1. gaseous Co(MeCp)2, name: bis(methylcyclopentadienyl)cobalt: ωB97X-D3(BJ) shortest Co–C bond length (central atom to ligand) 2.081 Å, maximum centre-to-ligand Co–C distance 2.138 Å, MeCp-Co-MeCp angle 179 degrees
2. gaseous CoCp(CO)(NH3), name: ammine(carbonyl)(cyclopentadienyl)cobalt: ωB97X-D3(BJ) (remark: a ground state's spin is unsure) shortest Co–C bond length (central atom to ligand) 1.817 Å, maximum centre-to-ligand Co–C distance 2.274 Å, interatomic distance d(Co-N) 2.201 Å, C–Co–Cp bond angle 128 deg, C–Co–N angle 104 deg, ∠Cp–Co–N 126 deg
3. gaseous CoCp(CO)⁻, doublet, anion of: carbonyl(cyclopentadienyl)cobalt: ωB97X-D3(BJ) shortest Co–C bond length (central atom to ligand) 1.687 Å, maximum centre-to-ligand Co–C distance 2.393 Å, C–Co–Cp bond angle 172 deg
4. gaseous CoCp(OH2)⁻, doublet, rearranged, anion of: aqua(cyclopentadienyl)cobalt: ωB97X-D3(BJ) minimum interatomic separation between Co and C 2.144 Å, interatomic distance d(Co-O) 1.845 Å
5. gaseous Co(CO)2(NO)(CNMe)⁻, doublet, anion of: dicarbonyl(methyl isocyanide)(nitrosyl)cobalt: ωB97X-D3(BJ) shortest Co–C bond length (central atom to ligand) 1.767 Å, maximum centre-to-ligand Co–C distance 1.832 Å, r(Co-N) (center to ligand) 1.832 Å, minimum C-Co-C angle 102 deg, largest angle subtended at Co by two C atoms 114 deg, minimum C-Co-N angle 109 deg
6. gaseous Co(MeCp)2⁻, triplet, anion of: bis(methylcyclopentadienyl)cobalt: ωB97X-D3(BJ) shortest Co–C bond length (central atom to ligand) 2.224 Å, maximum centre-to-ligand Co–C distance 2.285 Å, MeCp-Co-MeCp angle 177 degrees
7. gaseous Co(allyl)(CO)3⁺, doublet, cation of: (allyl)tricarbonylcobalt: ωB97X-D3(BJ) shortest Co–C bond length (central atom to ligand) 1.879 Å, maximum centre-to-ligand Co–C distance 2.087 Å, minimum C-Co-C angle 96 deg, largest angle subtended at Co by two C atoms 102 deg, smallest C-Co-allyl angle 103 degrees, largest C-Co-allyl angle 126 degrees
8. gaseous CoCp(CO)(NMe3): PBE0-D3(BJ) (remark: a ground state's spin is unsure) minimum Co-C distance from the central atom to a ligand 1.782 Å, largest Co-C separation between central Co and a ligand C 2.265 Å, Co-N bond length (central atom to ligand) 2.252 Å, partial charge on the central Co from IAO population analysis 0.85 e, Q_Bader of the central Co 0.78 e